{"compound": "cubic Li2PdIn", "space_group": "F-43m", "system": "+1.5% strain applied along the [111] axis", "method": "DFT-PBEsol", "density of electronic states g(E) within roughly 0.2 eV on either side of the Fermi level [states/eV per atom]": 0.370, "mean Fermi speed [10⁵ m/s]": 8.850, "strain energy [meV/atom]": 0.911, "applied uniaxial stress (σ > 0 for tension) [GPa]": 1.459}